| compound | symmetry | system | functional | remark | result |
|---|---|---|---|---|---|
| platinum substituting for a single rhodium atom 0.5 Å beneath the silicon-terminated (011) surface of RhSi in the MnP structure | - | unit cell with b < a < c | r2SCAN+rVV10 on rescaled rev-vdW-DF2 geometries | the same calculation in rev-vdW-DF2 missed its lab check on pure metals | substitution energy of Pt for Rh relative to bulk Pt and bulk Rh -0.10 eV; E$_{seg}$ (vs. equivalent site 3.3 Å deep, negative when this site is preferred) -0.21 eV |
| a-InGaZnO$_4$ (cooling rate 270 K/ps) | - | O atom (bonded to 3 In at 2.07 to 2.14 Å), quenched, defect-free, sample ID 2 | LAK on r2SCAN geometries | such values missed their lab check; a learned potential made the glass | ¹⁷O NMR quadrupolar coupling parameter C_Q 5.17 MHz |
| zinc-blende InP | F-43m | C on P's site, charge -1, no free-carrier scattering, 1e20 defects/cm³ | HSE06 (partly with r2SCAN force constants) + T-matrix and Boltzmann transport | the same calculation in r2SCAN missed its lab check on dopants that give free carriers | mode-averaged phonon scattering rate at 0.5 THz due solely to defect-induced mass disorder 0.0012 ns⁻¹; mode-averaged phonon scattering rate at 1 THz due solely to defect-induced mass disorder 0.023 ns⁻¹; mode-averaged phonon scattering rate at 1.5 THz due solely to defect-induced mass disorder 0.17 ns⁻¹; mode-averaged phonon scattering rate at 2 THz due solely to defect-induced mass disorder 0.93 ns⁻¹; mode-averaged phonon scattering rate at 3 THz due solely to defect-induced mass disorder 0.89 ns⁻¹ |
| gas-phase abstraction pathway from SiH(CH$_3$)$_3$ + O to SiH(CH$_2$)(CH$_3$)$_2$ + OH | - | - | CCSD(T)//ωB97X-D3(BJ) | - | ΔH of reaction at 298 K -2.7 kJ/mol |
| magnesium- and vanadium-codoped wurtzite AlN, with 8.33% and 4.17% of cation sites occupied, respectively | - | σ = 0, monodomain, single SQS configuration, Al$_{42}$Mg$_4$V$_2$N$_{48}$ | hybrid DFT (HSE06) | the same calculation in r2SCAN+rVV10 missed its lab check | d33 6.2 pm/V; d31 -2.5 pm/V; d15 -2.5 pm/V; effective d33,f of a film clamped by its substrate, along c 4.60 pm/V |
| MgO in the rock-salt structure with Be occupying 4 of the 16 Mg sites in the cell | - | single quasirandom supercell, space group P1, (001) film with in-plane lattice fixed to that of TiN | r2SCAN+rVV10 | not checked against measurements | VBM O fraction 0.97; proportion of the conduction band edge derived from oxygen states 0.51; proportion of the conduction band edge derived from magnesium states 0.34; proportion of the conduction band edge derived from beryllium states 0.15 |
| bare (110) face of tungsten | - | bis(tert-butylimido)bis(dimethylamido)molybdenum adsorbed on a full inhibitor layer of butanethiol (bound by BuSH → C4H9* + S* + ½ H2; 2.7 per nm²), less one molecule per cell,, lateral cell area: 1.48 nm² | transition-state theory on r2SCAN+rVV10 | not checked against measurements; with estimated vibrations | Arrhenius parameter E$_a$ of molecular desorption at 250 °C 0.97 eV; log10 of the prefactor of molecular desorption in s⁻¹ at 250 °C 19.7; log10 of the first-order rate constant for molecular desorption in s⁻¹ at 150 °C 8.2; log10 of the first-order rate constant for molecular desorption in s⁻¹ at 250 °C 10.4; log10 of the first-order rate constant for molecular desorption in s⁻¹ at 350 °C 11.9 |
| loss of O⁻ from RuOCl₂ on gas-phase electron attachment to leave neutral RuCl₂ | - | - | B2GP-PLYP-D3(BJ)//ωB97X-D3(BJ) | not checked against measurements; a ground state's spin is unsure | 0 K thermochemical threshold energy 3.33 eV |
| amorphous mixed oxide of indium, gallium and zinc in the atomic proportions 1:3:2 | - | O vacancy (charge +1; the missing O was bonded to 2 In and 1 Ga; nearest metals In at 1.6 Å, In at 2.3 Å, Ga at 2.8 Å, Zn at 3.3 Å and Ga at 3.4 Å) | hybrid DFT (HSE06) | not checked against measurements; a learned potential made the glass | energy relative to the average of the two neighboring charge states (positive if this form is never stable) 0.56 eV |
| decomposition of adsorbed CHCHCC to adsorbed C$_2$H$_2$ and adsorbed C2 on the Mo(321) surface | - | - | RPBE//rev-vdW-DF2 | not checked against measurements | Δ$_r$E for separately adsorbed species -0.61 eV |
| a-SiO$_2$ with a surface OH coverage of 4.1 per nm² | - | reaction O-H* + MoO2Cl2 → O-MoO2Cl* + HCl at a full inhibitor layer of pinacolborane (bound by HBpin + H* → BC6H12O2* + H2; 2.8 per nm²), less one molecule per cell,, 1.45 nm² supercell, gas pressure 10 Pa | transition-state theory on r2SCAN+rVV10 | not checked against measurements; one patch of a glass that a learned potential made; the slab has a lower form; with estimated vibrations | log10 of the net rate per site in s⁻¹ at 250 °C, ignoring competing reactions -0.8; log10 of the net rate per site in s⁻¹ at 400 °C, ignoring competing reactions -0.8; log10 of the net rate per site in s⁻¹ at 550 °C, ignoring competing reactions -0.8 |
| GaN | P6$_3$mc | deformation-type intrinsic stacking fault (I2) on (0001), n-type, carrier concentration 10×10²⁰ cm⁻³ | HSE06 on r2SCAN geometries | not checked against measurements | fault energy per unit area 53.0 mJ/m² |
| NiSi(010) (clean surface, Pnma indexing, b = shortest axis) | - | Al atom (in AlCl2; bonded to 2 Cl, and to 2 Si of the surface) of reacted AlMeCl2 (split into AlCl2 (on Ni and Si) and CH3 (on Si)), surface concentration Γ = 0.89 nm⁻² | r2SCAN ΔSCF on r2SCAN+rVV10 geometries | not checked against measurements; the thin slab distorts; the surface is metastable, as it has a lower form; other products may be lower | core-level Al 2p3/2 binding-energy shift (relative to Al bonded to C and 2 Cl in gaseous AlMeCl2, after adding the adsorbate-free surface's work function) -3.75 eV; initial-state part of the Al 2p3/2 shift (relative to Al bonded to C and 2 Cl in gaseous AlMeCl2, after adding the adsorbate-free surface's work function) -0.47 eV; final-state (screening) part of the Al 2p3/2 shift (relative to Al bonded to C and 2 Cl in gaseous AlMeCl2, after adding the adsorbate-free surface's work function) -3.28 eV |
| diamond cubic Si | Fd-3m | B on Si's site next to a vacancy of Si, net spin 0 μB at charge +1 and 1 μB at charge 0 | HISS | the carrier changes its orbital on the way; from an extrapolated curve; such barriers missed their lab check, and real ones can be far lower | electron capture barrier E$_b$ (classical, CCD, initial charge state q = +1) 1.32 eV |
| Pt-doped (10$\bar{1}$2)[1$\bar{2}$10] symmetric tilt GB in hcp Ru | - | one impurity atom per 0.69 nm² | DFT-PBEsol | only its sign in r2SCAN was checked against measurements | Rice-Wang change in cleavage work per impurity atom (negative when embrittling), impurity left in place on cleavage -0.26 eV |
| MoSi2 | I4/mmm | C11b structure, in shear on (001) along [100], other stresses relaxed | RPBE | the same calculation in r2SCAN missed its lab check | τ$_{ideal}$ (true shear stress, first peak) 33.0 GPa |